Calculated properties

Ra4ZrTi2SnO12 (R3m, no. 160) / G0W0@r2SCAN, with spin-orbit coupling where it matters, at 300 K / G0W0 hole density-of-states effective mass 1.33 m0
silicon carbide (Pnma, no. 62), start: r²SCAN, carriers: holes / G0W0@r2SCAN, with spin-orbit coupling where it matters, at 300 K / G0W0 hole density-of-states effective mass 1.28 m0
Ga4Al2Sb5As (P3m1, no. 156), start: r²SCAN, carriers: holes / G0W0@r2SCAN, with spin-orbit coupling where it matters, at 300 K / G0W0 hole density-of-states effective mass 0.29 m0
BeGa2S4 (I-4, no. 82) / G0W0@r2SCAN, with spin-orbit coupling where it matters, at 300 K / G0W0 hole density-of-states effective mass 1.37 m0
Sr3PbSeS3 (P4/mmm, no. 123) / G0W0@r2SCAN, with spin-orbit coupling where it matters, at 300 K / G0W0 hole density-of-states effective mass 0.16 m0
ThHf3Zr4O16 (I-4m2, no. 119), start: r²SCAN, carriers: holes / G0W0@r2SCAN, with spin-orbit coupling where it matters, at 300 K / G0W0 hole density-of-states effective mass 5.85 m0
BiScO3 (R3c) / G0W0@r2SCAN, with spin-orbit coupling where it matters, at 300 K / G0W0 hole density-of-states effective mass 9.63 m0
Ga2GeTe (Pmn21, no. 31), start: r²SCAN, carriers: holes / G0W0@r2SCAN, with spin-orbit coupling where it matters, at 300 K / G0W0 hole density-of-states effective mass 0.67 m0